Calculated properties

We ran MACE-MPA-0 (machine-learned potential) on kappa-AlCo3C [Pm-3m] (on the lattice of MgCo3C) and found that its bulk modulus is 184 GPa.